Computed values

- BF3/β-Si3N4(0001) adsorption system with site densities of 6.0 per nm² for OH and 6.0 per nm² for NH, coverage 0.67 per nm², intact: RPBE-D3//r2SCAN+rVV10 (remark: not checked against measurements; the surface is metastable, as it has a lower form; a bond of the surface opens) E_ads (negative for stable adsorption) -0.49 eV
- the reaction Ni(tmeda)Cl2* + AlCl3* → Ni(tmeda)Cl* + AlCl4* on Al/Ni-terminated NiAl(110), tmeda: tetramethylethylenediamine: harmonic transition-state theory on optB88-vdW//rev-vdW-DF2 (remark: the same calculation in rev-vdW-DF2 missed its lab check on barriers; the path may rise further; a lower minimum lies just before the saddle; only an estimate, as no saddle converged; further bonds break past the saddle) 200 °C forward rate constant per site at unit coverages, log10(k/s⁻¹) 7.8, 300 °C forward rate constant per site at unit coverages, log10(k/s⁻¹) 8.5, 400 °C forward rate constant per site at unit coverages, log10(k/s⁻¹) 9.0
- wurtzite GaN with Li on 12.5% of the cation sites and Ti on 25% of the cation sites, stress-free, one quasi-random Ga30Ti12Li6N48 cell: r2SCAN (remark: not checked against measurements) unit-cell edge length a 3.237 Å, lattice constant c 5.109 Å
- non-crystalline Al2O3 with 7.2 surface OH groups per square nanometer, reaction O-H* + MoOCl4 → O-MoOCl3* + HCl at a full inhibitor layer of acetylacetone (enol) (bound by Hacac + OH* → C5H7O2* + H2O; 3.6 per nm²), less one molecule per cell,, 1.11 nm² cell: optB88-vdW//r2SCAN+rVV10 (remark: not checked against measurements; one patch of a glass that a learned potential made; the slab has a lower form) reaction energy from the separated reactants to the adsorbed products -1.10 eV, ΔEr for non-interacting reactants going to non-interacting products -0.72 eV